LAK on r²SCAN geometries predicts that a Ga atom (with a share of the trapped electrons; neighbours O at 1.89, 1.97 and 2.01 Å; nearest metal Zn at 2.45 Å; 1.55 Å from the defect) at an O vacancy (charge 0; the missing O was bonded to 1 Ga and 3 Zn; nearest metals Zn at 1.5 Å, Ga at 1.6 Å, Zn at 2.2 Å, Zn at 2.6 Å and Zn at 2.8 Å) in amorphous 1:1:4 indium-gallium-zinc oxide (remark: such values missed their lab check; a learned potential made the glass; includes a lasting rearrangement of the glass) has a ⁷¹Ga C_Q of -34.8 MHz and a η (EFG) of 0.48.

rev-vdW-DF2//r²SCAN+rVV10 gives MoOCl4 adsorbed on a-SiO2 (4.1 OH/nm²) (in-plane cell area 1.45 nm²) (remark: not checked against measurements; one patch of a glass that a learned potential made; the slab has a lower form) a molecular adsorption energy, E(surface + molecule) − E(surface) − E(molecule) of -0.78 eV.

RPBE//rev-vdW-DF2 predicts that AlH(N(CH3)3)* → AlH* + N(CH3)3* on the Ir(111) surface (remark: this method puts whole depositions too far uphill; a bond is so stretched that an adsorbate may be little more than its pieces) has an energy of reaction with all species adsorbed separately of 0.94 eV.

transition-state theory on HSE06-D3(BJ)//r²SCAN+rVV10 with a ωB97M-V cluster correction predicts that the etch step (*N)2(*NH)Si(SH) + HF(g) → (*N)2(*NH)SiF + H2S(g) (HF replacing SH) on β-Si3N4(0001) with 6.0 NH2 and 6.0 NH per nm² (1.50 nm² cell) (remark: r2SCAN+rVV10 missed its lab check on barriers) has a log10 of the reaction rate per free site in s⁻¹ from the gas phase at 1 Torr and 25 °C of -22.6, a log10 of the reaction rate per free site in s⁻¹ from the gas phase at 1 Torr and 250 °C of -11.9, a log10 of the reaction rate per free site in s⁻¹ from the gas phase at 1 Torr and 600 °C of -6.0, a log₁₀ of the surface reaction rate constant k (s⁻¹) from the adsorbed state at 25 °C of -19.2, a log₁₀ of the surface reaction rate constant k (s⁻¹) from the adsorbed state at 250 °C of -5.8 and a log₁₀ of the surface reaction rate constant k (s⁻¹) from the adsorbed state at 600 °C of 1.3.